{"compound": "MnAlB", "space_group": "No. 12", "method": "r²SCAN", "shortest Al–neighbor distance in the first coordination shell [Å]": 2.165, "d_max from Al to its first coordination shell [Å]": 2.165}
{"compound": "In2Al4AsPSb4", "space_group": "No. 8", "method": "r²SCAN", "shortest Al–neighbor distance in the first coordination shell [Å]": 2.515, "d_max from Al to its first coordination shell [Å]": 2.679}